DFT results

Q: What does DD-PBE0 on HSE06 geometries give for Ir replacing Al (Ir_Al) in w-AlN (charge -1, spin 3/2, about C3v symmetry, nucleus: N with 3 Al at 1.84 to 1.85 Å and 1 Ir at 2.14 Å, 2.14 Å from the atom with the most spin, mean of 3 alike)?
A: The a_iso(¹⁴N) is 5.73 MHz, the axial part b of the ¹⁴N hyperfine interaction (A∥ = a_iso + 2b) is 1.28 MHz, the ¹⁴N quadrupole coupling constant e²qQ/h is 1.56 MHz and the atomic spin population (Voronoi partitioning) is 0.170 electrons.